DFT results

crystal; symmetry; case; method; remark; result
amorphous mixed oxide of indium, gallium and zinc in the atomic proportions 1:4:1; -; "O vacancy (charge +1; the missing O was bonded to 1 In and 2 Ga; nearest metals In at 1.4 Å, Ga at 1.8 Å, Ga at 3.2 Å, Ga at 3.3 Å and Ga at 3.4 Å)"; DFT (r2SCAN); "not checked against measurements; a learned potential made the glass; this form is never the stable one in HSE06"; "standard deviation of the whole ESR pattern from In, Ga and H hyperfine splittings 201.3 mT; standard deviation of the whole ESR pattern from In, Ga and H hyperfine splittings (without the nucleus that adds most) 44.1 mT; participation ratio of the spin (as a share of a cell of about 170 atoms) 0.047"
surface decomposition of Al(C₂H₅)₂Cl* to Al(C₂H₅)₂* + Cl* on the Al termination of θ-CuAl₂(001); -; -; r2SCAN+rVV10//rev-vdW-DF2; this method puts whole depositions too far uphill; reaction energy (each species adsorbed separately) 0.29 eV
interstitial H in amorphous In-Ga-Zn oxide (In:Ga:Zn = 3:2:1); -; -; HSE06 (relaxed in HSE06); "a learned potential made the glass; not checked against measurements; the RPA puts such levels lower in energy"; standard deviation over sites of the transition level (+1/-1, counting only the hydride at -1) 0.16 eV
amorphous indium-zinc oxide (1:5 In:Zn); -; "O atom (neighbours Zn at 1.99 Å (which has 4 O), Zn at 2.03 Å (4 O), Zn at 2.06 Å (3 O), Zn at 2.15 Å (4 O), Zn at 2.41 Å (4 O); 3.36 Å from the defect) at an O vacancy holding one H (charge +1; as H on metal; the missing O was bonded to 4 Zn; nearest metals Zn at 2.0 Å, Zn at 2.1 Å, Zn at 2.2 Å, Zn at 2.6 Å and Zn at 3.6 Å)"; LAK on r2SCAN geometries; "such values missed their lab check; a learned potential made the glass; includes a lasting rearrangement of the glass"; "quadrupole coupling C_Q of ¹⁷O 2.08 MHz; field-gradient asymmetry η 0.71"
GaN; P63mc; Zr on Ga's site at the extrinsic stacking fault on (0001), charge +1; HSE06 on r2SCAN geometries; not checked against measurements; "segregation energy (on the site nearest the fault plane, negative if bound, from the side of the polar fault on which the guest's energy is lower) 0.232 eV; segregation energy (on the lowest site near the fault, negative if bound, from the side of the polar fault on which the guest's energy is lower) 0.035 eV"
beta-trisilicon tetranitride; -; C_N-P_Si pair, charge -1, spin 1/2, on the N site with 3 Si at a mean 1.74 Å, about Cs symmetry, nucleus: Si with 4 N at 1.71 to 1.74 Å, 5.87 Å from the atom with the most spin, mean of 2 alike; hybrid DFT (HSE06); "this charge is never the stable one; the isotropic part lacks core polarization"; "principal ²⁹Si hyperfine value (smallest in size) -15.0 MHz; principal ²⁹Si hyperfine value (middle in size) -15.1 MHz; principal ²⁹Si hyperfine value (largest in size) -17.6 MHz"
ordered Ge₀.₂₅Si₀.₇₅; P4̄m2; Ptᵢ, chemically ordered alloy, growth conditions giving the lowest formation energy, Δμ(Pt) = -1.38 eV with respect to elemental Pt; r2SCAN with HSE06 band edges; "a lower state may be missing; not checked against measurements"; formation energy with Fermi level at valence band top (charge 0) 2.61 eV
B-Nb2O5; C2/c; interstitial Li; DD-RSH-CAM; "a lower state may be missing; this method missed its lab check on levels"; "zero phonon line (hole capture at charge 0) 4.49 eV; relaxation energy (hole capture at charge 0) 0.83 eV; mean phonon energy (hole capture at charge 0) 93 meV; lower bound on the Huang Rhys factor (hole capture at charge 0) 8.9; classical barrier to nonradiative capture (hole capture at charge 0) 4.07 eV; emission peak if radiative (hole capture at charge 0) 3.67 eV"
low-density a-InGaZnO₄ model with ρ = 5.53 g·cm⁻³; -; O atom (bonded to 1 In, 2 Ga and 1 Zn at 1.87 to 2.36 Å), defect-free, melt-quenched sample 8; HSE06 on r2SCAN geometries; "such values missed their lab check; a learned potential made the glass"; quadrupole coupling C_Q of ¹⁷O -1.29 MHz
clean tungsten (110) surface; -; "reaction Hf(NMe2)4 → C8H23HfN4* + H* (by C-H scission; Hf(NMe2)4 = tetrakis(dimethylamido)hafnium) at a full inhibitor layer of 1-hexyne (bound by BuCCH → C6H9* + ½ H2; 5.4 per nm²), supercell area 1.48 nm², p_gas = 10 Pa"; transition-state theory on rev-vdW-DF2//r2SCAN+rVV10; "not checked against measurements; from a constrained structure, not a true saddle; the final products' energy is unknown; with estimated vibrations"; "log10 of the net rate per site in s⁻¹, ignoring competing reactions (150 °C) -59.7; log10 of the net rate per site in s⁻¹, ignoring competing reactions (250 °C) -49.6; log10 of the net rate per site in s⁻¹, ignoring competing reactions (350 °C) -42.7"
HF-treated Al₂O₃(0001) (alpha phase, bare before treatment, 7.3 molecules adsorbed per nm²); -; surface area of 1.37 nm² per cell; r2SCAN+rVV10; a rebuilt layer, which a real surface needn't reach; "mean Bader charge before the modification (surface Al bonded to 1 F of the added atoms) 2.58 e; mean Bader charge after the modification (surface Al bonded to 1 F of the added atoms) 2.60 e; mean length of the intact back bonds to O before the modification (surface Al bonded to 1 F of the added atoms) 1.835 Å; mean length of the intact back bonds to O after the modification (surface Al bonded to 1 F of the added atoms) 1.846 Å"
an isolated pair of neutral Ca and Ge atoms; -; lowest electronic state found, head-on collision, by centre-of-mass energy; scalar-relativistic CCSD(T); not checked against measurements; "distance of closest approach (at 1000 eV) 0.526 Å; distance of closest approach (at 3000 eV) 0.3576 Å"